We ran HSE06//r2SCAN+rVV10 on a restructured, hydroxylated tetragonal-phase SrTiO₃(001) slab, SrO-terminated, with OH bridging pairs of Sr and lattice OH, 1.7 OH per square nanometre swapped for Cl (1.21 nm² cell) and found that its valence band maximum of the slab's upper half relative to vacuum is -7.06 eV and its lowest empty level of the top half of the slab, measured from vacuum is -3.38 eV.
When initially bare α-Al2O3(0001), after replacing 2.9 O per nm² by S (1.37 nm² cell) is calculated with HSE06//r2SCAN+rVV10 (remark: a rebuilt layer, which a real surface needn't reach), the valence band maximum of the slab's upper half relative to vacuum is -6.94 eV and the lowest empty level of the top half of the slab, measured from vacuum is -3.10 eV.